reaction Ru(Me-amd)2* + O* → Ru(CH3NC(CH3)NCH2)(Me-amd)* + OH* on Ru(10-11), Me-amd: N,N'-dimethylacetamidinate; harmonic transition-state theory on optB88-vdW//rev-vdW-DF2 (remark: the same calculation in rev-vdW-DF2 missed its lab check on barriers); log₁₀(k1/s⁻¹), forward step, per site with θ = 1 for each adsorbed reactant, T = 200 °C: 0.6; log₁₀(k1/s⁻¹), forward step, per site with θ = 1 for each adsorbed reactant, T = 300 °C: 2.8; log₁₀(k1/s⁻¹), forward step, per site with θ = 1 for each adsorbed reactant, T = 400 °C: 4.3; log10 of the reverse reaction rate per site in s⁻¹ at unit coverages and 300 °C: 4.9
surface reaction RhCl(CO)2(ads) → RhCl(CO)(ads) + CO(ads) on NH-covered Rh(111) (4.0 NH per nm²), supercell area of 1.01 nm²; harmonic transition-state theory on rev-vdW-DF2 (remark: this method missed its lab check on clean surfaces' barriers; the barrier may be too high, as the path starts above the reactants' lowest state; the layer rearranges into a higher form than its reference, and a lower one may exist; the saddle is mainly another motion than the bond's breaking; may be too fast, as any rise to the separated fragments isn't counted); log10 of the forward rate coefficient in s⁻¹ at 200 °C: 8.6; log10 of the forward rate coefficient in s⁻¹ at 300 °C: 9.4; log10 of the forward rate coefficient in s⁻¹ at 400 °C: 9.9; log10(reaction probability per collision from the gas) at 300 °C, site blocking by the layer ignored: 0.0